First-principles data

r2SCAN+rVV10 run on Fe3Pt12Cu [P4/mmm, no. 123] (remark: not the ground state) finished: net magnetic moment μ = 0.85 μ_B/atom
PBEsol+DMFT run on Sc4ZrFe5 [P4/mmm], at 2 GPa finished: theoretical energy gap = 0.00 eV